Crystal & Space group & Case & Theory & Result \\
\hline
ZrNb$_{2}$Te$_{6}$ & No. 12 & - & r²SCAN+D4 & shear modulus 22 GPa; Young's modulus of elasticity 53 GPa \\
umangite (Cu$_{3}$Se$_{2}$) & - & (101) slab & DFT-r2SCAN & vacuum work function 5.25 eV \\
YbAu2In & Fm-3m & (331) surface & DFT-PBEsol & vacuum work function 3.97 eV \\
Nb$_{5}$Al$_{2}$C$_{3}$ & No. 166 & - & DFT-r2SCAN & ΔE$_{f}$ -0.62 eV per atom \\
14H-SiC & - & O$_{\mathrm{i}}$ & r²SCAN, against HSE06's band edges & E$_{A}$ − E$_{V}$ 2.44 eV; depth ΔE of the deepest defect level from the closer of E$_{c}$ and E$_{v}$ 0.26 eV \\
Ra$_{3}$Tm$_{2}$O$_{6}$ & No. 139 & - & DFT-r2SCAN & density 8.77 g cm⁻³; energy above the convex hull of competing phases 21 meV/atom \\
Cs2LiPSe4 & Fddd & - & DFT-r2SCAN & ΔE$_{f}$ -1.07 eV per atom \\
Mg$_{2}$TiIr$_{5}$B$_{2}$(210) surface & No. 127 & slab: large & DFT-r2SCAN & adsorption energy of CO calculated with the r²SCAN functional -2.86 eV \\
Bi$_{12}$FeTa$_{3}$O$_{28}$ & No. 1 & gap: HSE06, wavelength: 589, thickness: 500 & r²SCAN with independent particles and HSE06's gap, where absorption reaches 1 per μm & photon energy at α = 1 × 10⁴ cm⁻¹ 1.27 eV \\
Ba5Pd3 & C2/m & (13-1) surface & DFT-r2SCAN & vacuum work function 2.24 eV \\
Sr$_{24}$Hf$_{5}$SiO$_{36}$ & No. 147 & - & DFT-HSE06 & computed electronic band gap 5.02 eV \\
Cd4MnTeSe4 & I-4 & (210) surface & HSE06, as a correction to r²SCAN+rVV10 & ionisation energy calculated with HSE06 5.93 eV; depth of the HSE06 conduction band edge below the vacuum level at the most stable surface 4.45 eV \\